r²SCAN run on Cs2Zn2As2Cl (I4/mmm), (112) surface finished: VBM depth below vacuum = 3.29 eV
r²SCAN run on cubic La2BeSiO6 (Fm-3m, #225), (210)-oriented surface finished: VBM depth below vacuum = 5.42 eV